Crystal & Space group & System & Theory & Result \\
\hline
FrK₂Au₃Sb₂ & R3̄m, #166 & - & PET-MAD-S 1.6 (machine-learned potential) & atomic volume 33.0 Å^3/atom \\
Cu₂CoI₄ & Fmm2, #42 & (001)-plane biaxial strain: +0.75% & PBEsol & largest atomic spin magnetic moment 2.099 Bohr magnetons; median of the optical transition energies 1.688 eV; E_strained − E_unstrained 0.277 meV per atom; mean biaxial stress (tension positive) 0.228 GPa \\
InSH & P6̄m2, #187 & at the lattice parameters of ScSH & r2SCAN & θ_D from elastic constants 256.7 K \\
Ca2MoAgO6 & C2/m & - & r2SCAN & density of electronic states g(E) within roughly 0.2 eV on either side of the Fermi level 0.351 states/eV per atom \\
LaRh2P & Cmmm & - & MS0 & theoretical band gap E_g 0.00 eV \\
Cr₃BP & Cmcm, #63 & at the lattice parameters of Cr₃CP & PBEsol & mean distance to the closest neighbouring atom 2.027 Å; mean B-site bond distance (CN = 6) 1.982 Å \\
RbLiIrCl₆ & P312, #149 & at the lattice parameters of CsLiIrCl₆ & LDA & density of electronic states g(E) within roughly 0.2 eV on either side of the Fermi level 0.848 states/eV per atom; spin polarization P close to the Fermi level -53.22 %; largest atomic spin magnetic moment 0.498 Bohr magnetons \\
Mn₂Al & I4/mmm, #139 & (110)-plane biaxial strain: +1% & r2SCAN & atomic volume 11.4 Å^3/atom \\
Cu₂HgSiSSe₃ & Cm, #8 & - & PBEsol+U & CBM effective mass 0.07 m0 \\
NbW₂Te₆ & Cm, #8 & - & r²SCAN+rVV10 & theoretical band gap E_g 0.00 eV \\
HfNi₂Si₂ & I4/mmm, #139 & - & vdW-DF2 & density of electronic states g(E) within roughly 0.2 eV on either side of the Fermi level 0.536 states/eV per atom \\
TiNi6Ga & P4/mmm & - & HLE17 & density of electronic states g(E) within roughly 0.2 eV on either side of the Fermi level 0.567 states/eV per atom \\
CsRbBr2Cl4 & R-3m & - & DD-r²SCANH & theoretical direct band gap 5.404 eV \\
Pt₅PdCo₆ & Immm, #71 & (001)-plane biaxial strain: +1.6% & PBEsol & lattice parameter along the a axis 3.812 Å; lattice parameter b 7.450 Å; c-axis lattice parameter 11.06 Å; mass density 15.17 g/cm³; mean distance to the closest neighbouring atom 2.616 Å; smallest first-neighbour distance of palladium 2.624 Å \\
Sr₂SnO₄ (distrontium stannate) & P4₂/ncm, #138 & (001)-plane biaxial strain: +3.6% & MS2 & harmonic mean of the directional hole effective masses 7.667 m0 \\
Ta₄IrRhAl₆ & P3̄m1, #164 & - & PET-OMAD-S (machine-learned potential) & bulk modulus B_0 175 GPa \\